ordered SnSe0.8Te0.2 (C2/m); PET-OMat-S (machine-learned potential); modulus of rigidity (Hill average) 20.92 GPa; Hill-averaged Young's modulus 53.98 GPa